r2SCAN+rVV10 predicts that the reaction Si-N + H2 → Si-H + H-N of one molecule with one Si-N bond in Si₄O₅N₂ glass (transition state, 1.74 Å bond chosen as representative, attacked site SiO_2N_2, leaving N bound to 3 Si at 115° and 126° to the reacting bond) (remark: a learned potential made the glass; the highest of 3 saddles) has an interatomic distance from the attacked Si center to the leaving-group N of 1.91 Å, a Si–H distance (attacked atom to the molecule's attacking atom) of 1.77 Å, an interatomic distance between the reacting molecule's attacking H and the migrating H of 2.05 Å and a separation between the departing nitrogen and the hydrogen being transferred of 1.03 Å.
HISS gives V_O near the interface of m-ZrO₂ (001) over amorphous SiO₂ (4.6 Å into the amorphous SiO2 from interface 2, at a site bonded to 2 Si, Fermi level at the VBM of monoclinic ZrO2, against O2 molecules) (remark: one site in one model; not checked against measurements) a formation energy for a defect charge of +1 of 4.04 eV and a formation energy for a defect charge of 0 of 6.13 eV.
r2SCAN+rVV10 predicts that BCl₃ on clean TiC(100) (intact molecule, surface coverage 0.82 nm^-2) (remark: this method missed its lab check) has a binding energy to the surface (negative if bound) of -1.95 eV.
LDA gives monoclinic P21/c ZrO₂ with 18.8% cation-site Tb doping and 4.69% of O sites vacant for charge compensation (unstressed, disorder represented by a single Zr₂₆Tb₆O₆₁ quasirandom cell) an average clamped static dielectric constant of 18.6, a smallest principal component of the clamped static dielectric tensor of 16.5, an intermediate principal value of the clamped static dielectric tensor of 19.1 and a highest principal static relative permittivity at constant strain of 20.3.
HSE06 on r2SCAN geometries gives N_S at the S core of the 30° Shockley partial dislocation in zinc sulfide (ZnS) (space group F-43m) (Burgers vector 1/6⟨112⟩, line along ⟨110⟩, glide plane (111), core structure: glide set, unreconstructed, one defect per 15.2 Å of line) (remark: the same calculation in r2SCAN missed its lab check in Si; includes the potential of a charged line, which depends on the cell) a binding energy to the dislocation in charge state -1 (positive = attractive) of -0.44 eV.
r²SCAN predicts that the Zr_Sc-Al_Sc complex in bixbyite scandium oxide (charge +1, on the Sc site with 6 O at 2.12 Å and the Sc site with 6 O at 2.08 to 2.16 Å, atom: O with 1 Al at 2.01 Å, 1 Zr at 2.08 Å and 2 Sc at 2.20 Å, 2.0 Å from the defect) has a net Bader charge on O in the ground state of -1.44 e and a Bader charge difference Δq of O (defective minus pristine crystal) of -0.06 e.
r2SCAN ΔSCF predicts that a Ga atom (with a share of the trapped electrons; neighbours O at 1.86, 1.91 and 1.98 Å; nearest metal In at 2.62 Å; 2.75 Å from the defect) at an O vacancy holding one H (charge -1; as H on metal; the missing O was bonded to 2 In and 1 Ga; nearest metals In at 1.9 Å, In at 2.0 Å, Ga at 2.8 Å, In at 3.4 Å and In at 3.4 Å) in amorphous indium-gallium oxide (2:1 In:Ga) (remark: not checked against measurements; a learned potential made the glass; it may ionize in a larger cell; metals trap two of the electrons, and in HSE06 such forms are almost never as stable as charge +1; includes a lasting rearrangement of the glass; without the cell's charged background, about 0.2 eV higher per unit of positive charge) has a gallium 2p core-level binding energy minus its mean value in the film without defects of -0.65 eV.
RPBE gives arsenic at the Σ17 (530)[001] symmetric tilt boundary of bcc Mo (areal solute density 1/0.87 nm⁻²) (remark: the same calculation in r2SCAN missed its lab check) a segregation energy at the most stable site, relative to a substitutional site in bulk Mo (negative = favorable segregation) of -0.91 eV.
optB88-vdW//rev-vdW-DF2 gives the reaction AlCl3* → AlCl2* + Cl* on Al-terminated γ-TiAl(110) precovered with 8.8 CH3 per nm² (periodic surface cell of 1.37 square nanometres) (remark: the same calculation in rev-vdW-DF2 missed its lab check on clean surfaces' barriers; the layer has a lower arrangement that the search missed; the surface itself rearranges; counts from the reactant's rearranged layer; the search may have missed a lower arrangement of the layer; may include a further rebuilding of the surface; the layer is metastable; any barrier to entering the layer is left out; no saddle, and the path may rise further) an apparent activation energy along the proposed path, relative to the reactant in the gas phase of -0.87 eV.
r²SCAN gives a Ga atom (bonded to 4 O; 3.34 Å from the defect) at an O vacancy holding one H (charge -1; as H on metal; the missing O was bonded to 3 Ga; nearest metals Ga at 1.6 Å, Ga at 1.7 Å, Ga at 2.2 Å, Ga at 3.2 Å and Ga at 3.3 Å) in amorphous gallium-zinc oxide (5:1 Ga:Zn) (remark: such values missed their lab check; a learned potential made the glass; metals trap two of the electrons) a ⁷¹Ga quadrupolar coupling constant C_Q of 16.7 MHz and an electric-field-gradient (EFG) asymmetry η of 0.77.
HSE06//r2SCAN+rVV10 gives initially bare Si0.5Ge0.5(100), with buckled dimers (p(2×2)), after adsorbing 3.3 O per nm² (1.23 nm² cell) (remark: a rebuilt layer, which a real surface needn't reach; one random arrangement of the alloy; r2SCAN+rVV10 missed its lab check on level shifts) a vacuum potential energy step change from the unmodified surface, relative to the deep-slab potential of 0.24 eV.
r²SCAN gives the Fᵢ-V_Ge complex in diamond-cubic germanium (global-minimum configuration found for each charge state) (remark: the spin is unsure) an Ω_rel for q = -1 with EF at the valence-band maximum of -2.0 Å3, a defect relaxation volume in charge state -1 at EF = E_CBM of -9.4 Å3, a (dE_f/dε_∥)_min over orientations, (001) biaxial strain, tension positive, q = -1, EF = E_VBM of 1 meV/%, a maximum dE_f/dε over defect orientations for biaxial tensile strain in the (001) plane, q = -1, EF at the VBM of 33 meV/%, a strain derivative of the defect formation energy for uniaxial stress along [110] (tensile strain positive), charge state -1, EF at the VBM, minimum over defect orientations of -34 meV/% and a formation energy change per unit tensile strain under [110] uniaxial stress, highest value over orientations, q = -1, EF at the valence band maximum of 55 meV/%.